crystal, symmetry, theory, mean radius of the first coordination shell around the nickel site [Å]
Ni5Si2, C2/c, r2SCAN, 2.384